Within HSE, CaAu2Sn7 (I4/mmm, #139) (uniaxial [001] strain of +0.75%) is found to have a theoretical band gap of 0.00 eV. Within r²SCAN, BiRhF6 (R-3, #148) (remark: doubtful: it relaxed to a cell whose proportions differ from the given one's by over 8%) is found to have a theoretical band gap of 2.00 eV. Mn2FeCoNi2 (P3m1) (+1.5% shear strain between [11-20] and [1-100]) was studied in r²SCAN, where its theoretical band gap equals 0.00 eV. gallium sesquisulfide (R-3c, #167) was studied in r²SCAN, where its theoretical band gap equals 1.04 eV. Experimentally, Ga2S3 (α, monoclinic, Cc) has an optical gap of 3.44 eV. InGa3Al3As7 (R3m, #160) was studied in HISS, where its theoretical band gap equals 1.57 eV. ScAgLi2 (Fm-3m) was studied in HSE, where its theoretical band gap equals 0.00 eV. Within GGA-PBEsol, NbPtCu4 (F-43m, #216) (ε_biax = +3.6% in the (001) plane, all other strains zero) is found to have a theoretical band gap of 0.00 eV. Within HSEsol, pyrite-type lead(IV) oxide (Pa-3, #205) (ε_biax = +1% in the (001) plane, all other strains zero) is found to have a theoretical band gap of 0.00 eV. As measured, unstrained PbO2 (β, P42/mnm) has an optical gap of 1.7 eV. Within r²SCAN, an atomically thin sheet of NpSO5 is found to have a theoretical band gap of 0.98 eV. AgSn (Cmmm, #65) was studied in MS1, where its theoretical band gap equals 0.00 eV. Within r²SCAN, PtNi2Cu3 (Amm2, #38) (sheared by +3.38% between the [001] and [100] axes) is found to have a theoretical band gap of 0.00 eV. Within vdW-DF-cx, Fe2Co4Si3Ge (Pmm2, #25) is found to have a theoretical band gap of 0.00 eV. Within LDA, Hf3Fe4Sn (R-3m, #166) (remark: doubtful: the gap is so narrow that the bands may be crossed or inverted) is found to have a theoretical band gap of 0.06 eV. Within DD-r2SCANH, NaLiNb2Se4 (P-3m1, #164) is found to have a theoretical band gap of 0.99 eV. Within r2SCAN+D3(BJ), C10H8N6 (P21/c, #14) is found to have a theoretical band gap of 3.15 eV. half-Heusler TiPtGe (F-43m) (+2.4% biaxial strain in the (110) plane) was studied in B3PW91, where its theoretical band gap equals 1.80 eV. Within DD-RSH-CAM, PbReF6 (R-3m, #166) is found to have a theoretical band gap of 6.11 eV. Within HSE06+D3(BJ), 1T-tantalum(IV) sulfide (uniaxial [11-20] strain of -1%) is found to have a theoretical band gap of 0.00 eV. Within HSE, Ba2UP2O10 (C2/m, #12) (under biaxial strain of +1.5% in the (100) plane) is found to have a theoretical band gap of 4.35 eV. Within HSE, Pt2NiAgCo8 (P2/m) (+2% uniaxial strain along [010], other dimensions held) is found to have a theoretical band gap of 0.00 eV. Within HISS, PbGa2Se2Te2 (Cccm, #66) is found to have a theoretical band gap of 2.11 eV. Ca2IrO4 (Cmce) (at 8 GPa) was studied in r²SCAN, where its theoretical band gap equals 0.00 eV. In3Ga2AsSb4 (R3m, #160) (under biaxial strain of -0.5% in the (0001) plane) was studied in GGA-PBEsol, where its theoretical band gap equals 0.00 eV. Within evGW0@r2SCAN, Pb2ZrSnO6 (P4/mmm) is found to have a theoretical band gap of 2.92 eV.